{"compound": "CaIr2Ge2", "space_group": "Fmmm", "method": "HSE06", "electronic DOS in a window of about ±0.4 eV centered on the Fermi energy [states/eV per atom]": 0.222, "highest zone-center phonon frequency of the computed cell [1/cm]": 281.9}